Mg2HgZnSe4 in I-42m, start: r²SCAN by G₀W₀@r2SCAN => smallest direct quasiparticle gap from G0W0 on top of r2SCAN 2.55 eV, ΔEg (direct minus fundamental, G0W0 from r²SCAN) 0.00 eV